Crystal, Space group, Case, experiment, Theory, Remark, Result
Cu(4 0 1) surface, No. 225, "stepped surface with (100) terraces, unreconstructed", "Cu (fcc, Fm-3m): work function 4.4 eV (polycrystal)", PBEsol, not checked against measurements, vacuum work function 4.49 eV
Co, No. 194, "cleavage fracture on a (0001) plane decorated with Sb_Co substitutional defects, 4.78 Sb atoms/nm² (1 per 4 primitive surface cells), charge-neutral supercell, cleaved between atomic layers 1.98 Å apart, Sb on the relaxed cleavage surface", -, PBEsol, -, vacuum work function (of the face with Sb) 4.45 eV